Calculated properties

According to HSE06, Mg on Hf's site next to Ti on Hf's site in HfZrO4 (Pc) (an ordered alloy) (remark: the host may rearrange around Mg_Hf–Ti_Hf(+2); shallow levels aren't counted) has a highest stable charge state of 2 e. According to r2SCAN with HSE06 band edges, Li on Cd's site in AgCd2GaS4 (Pmn21) (in the growth that favours it most) has a midgap formation energy of 0.25 eV. According to r2SCAN+rVV10 with HSE06 band edges, O substituting for Sb (O_Sb) in InAl3Sb4 (P-43m) has a zero-phonon energy for electron capture at a centre of charge +1 of 0.91 eV, a reorganisation energy λ for electron capture by a centre of charge +1 of 0.41 eV, an average vibrational quantum for electron capture by a centre of charge +1 of 21 meV, a Huang–Rhys factor (lower bound) for electron capture in the +1 charge state of 19.7, a classical electron capture barrier for charge state +1 of 0.15 eV and a free-to-bound emission peak (radiative electron capture, initial q = +1) of 0.50 eV. At the HSE06 level, N on O's site next to Ti on In's site in bixbyite In2O3 (Ia-3) (remark: N_O–Ti_In(+5) may not be converged) shows a (+5/+3) level relative to the valence band maximum of 0.47 eV and a (+5/+3) level's depth below the conduction band minimum of 2.13 eV.